formula; symmetry; case; functional; remark; result
adsorbate-free Pd(111); -; "F atom (bonded to C; one of 6 alike) of intact adsorbed hexafluoroacetylacetone (enol), surface concentration Γ = 0.95 nm⁻²"; r2SCAN+rVV10; -; "bond length F-C 1.35 Å; height above the adsorbate-free surface's top heavy atom 2.9 Å"
4H-SiC; P63mc; Be on Si's site next to interstitial F, 4H polytype, charge -1, C1 symmetry; PBEsol at r2SCAN's lattice; -; "bond length F-C (at the defect) 1.447 Å; bond length Be-F (at the defect) 1.553 Å"
C; Fd3̄m, No. 227; fluorine substitutional (FC), q = -2, point group C1; RPBE at r2SCAN's lattice; -; bond length F-C (at the defect) 1.322 Å
clean m-HfO₂(001); -; "F atom (bonded to C, and to Hf of the surface; one of 2 alike) of intact adsorbed CHF3, surface concentration Γ = 0.95 nm⁻²"; r2SCAN+rVV10; "the surface is metastable, as it has a lower form; a bond of the surface opens"; "bond length F-C 1.35 Å; bond length F-Hf (to the surface) 2.60 Å; height above the adsorbate-free surface's top heavy atom 1.2 Å"